| Crystal | Symmetry | Case | measured | Method | Remark | Result |
|---|---|---|---|---|---|---|
| tetragonal AgGaS2 | - | - | formation enthalpy = -302.8 kJ/mol (298 K, EMF) | PET-OMAD-S+D3(BJ) (machine-learned potential) | - | formation energy -0.57 eV per atom |
| orthorhombic PtNiSi2 (110) surface | Pmc21, No. 26 | d_slab = 9.0 Å | - | DFT (LDA) | - | work function 4.99 eV |
| orthorhombic SnC (001) surface | Pnnm, No. 58 | d_slab = 3.5 Å | - | PW91 | doubtful: the gap is so narrow that the bands may be crossed or inverted | calculated band gap 0.12 eV |
| Cu2O | Pn-3m | (111) surface, 7.3 Å film | bulk Cu2O (cuprite, Pn-3m): band gap = 2.06 eV | HSE03 | - | calculated smallest direct gap 1.730 eV |
| orthorhombic HfGeO4 | Cmmm, No. 65 | - | - | MACE-MPA-0+D3(BJ) (machine-learned potential) | - | shear modulus (Hill average) 105.4 GPa; Young's modulus (Hill average) 269.4 GPa; Poisson's ratio (Hill average) 0.278; longitudinal speed of sound in a polycrystal 6.583 km/s; transverse speed of sound in a polycrystal 3.649 km/s; elastic Debye temperature 543.8 K |
| Si5C4Ge | I-4 | - | - | HSE06@PBE | - | calculated widest gap near the Fermi level 1.649 eV; calculated gap between filled and empty levels 1.649 eV |
| monoclinic Pb2Ge2TeSe3 | Cm, No. 8 | - | - | DFT-PBE | - | hole mass (harmonic mean over directions) 0.367 m_e; highest zone-centre vibration of the computed cell 176.9 cm⁻¹ |
| 2H-SiC | - | point defect P_Si, 1 out of 18 | undoped SiC (2H, P63mc): band gap = 3.2 eV | WC | - | calculated widest gap near the Fermi level 2.184 eV; calculated gap between filled and empty levels 0.000 eV |
| HfZrGeTiO8 | I-4 | Nb substituting for Hf, 1 in 4 | - | DFT-PBE | doubtful: it includes the strain energy of another functional's geometry | substitution energy 4.06 eV |
| trigonal NiSi2 (0001) surface | P-3m1, No. 164 | d_slab = 15.9 Å | NiSi2 (Fm-3m): work function = 5.03 eV | DFT-PBE | - | work function 5.53 eV |
| tetragonal rutile VO2 (100) surface | - | d_slab = 11.4 Å | - | r²SCAN+rVV10 | doubtful | density of states within about 0.2 eV of the Fermi level 0.629 states/eV per atom |
| trigonal Co2NiSi6 | P-3m1, No. 164 | neutral point defect H_i, periodic cell with 36 atoms | - | DFT-PBE | - | largest shift of a host atom 0.138 Å |
| CaCuF4 | I4/mcm | neutral H interstitial, 24-atom cell | - | DFT (r2SCAN) | - | calculated widest gap near the Fermi level 2.449 eV; calculated gap between filled and empty levels 0.000 eV |
| orthorhombic SnSiO4 (110) surface | C2221, No. 20 | d_slab = 5.1 Å | - | PBE+D3 | doubtful: it includes the strain energy of another functional's geometry | surface energy 0.53 J/m² |
| MgCd2Zn3O6 | P3m1 | Fe substituting for Zn (site 2 of 3), 1 in 9 | - | DFT-PBE | - | substitution energy 0.97 eV |
| monoclinic TaPO5 | C2/c, No. 15 | point defect Sn_P, 1 out of 4 | - | DFT-PBEsol | - | substitution energy 6.02 eV |
| rock-salt TiN | Fm-3m | (110) surface, 8.9 Å film | - | DFT-PBEsol | - | density of states at the Fermi level 0.374 states/eV per atom |
| Cd3S2Se | P3m1 | (11-20) surface, 8.5 Å film | - | DFT-PBE | - | surface energy 0.30 J/m² |
| trigonal Si | P-3m1, No. 164 | neutral point defect Si_i, 36-atom host supercell, chemical potentials taken from the elemental phases | - | DFT-PBE | - | formation energy 3.12 eV |
| CdZnO2 | P3m1 | neutral Cd vacancy, 36-atom cell | - | PBEsol+D3(BJ) | doubtful: the moment doesn't fit the electron count, so bands are partly filled on this k-mesh | calculated gap between filled and empty levels 0.000 eV |
| MnTi2SnO6 | R3 | neutral Mn-on-Sn antisite, 40-atom cell, from the pure elements | - | DFT-PBEsol | - | formation energy -0.27 eV |
| rhombohedral perovskite BiAlO3 | - | neutral point defect V_Al, periodic cell with 40 atoms | - | hybrid DFT (HSE06) | - | calculated widest gap near the Fermi level 2.889 eV; calculated gap between filled and empty levels 0.000 eV |
| trigonal CrFe2 (10-10) surface | P-3m1, No. 164 | d_slab = 10.3 Å | - | DFT-PBEsol | - | net magnetic moment 1.30 μB per atom |
| monoclinic InGaAl4B2P8 | Pm, No. 6 | - | - | DFT-PBEsol | - | hole mass (harmonic mean over directions) 0.286 m_e |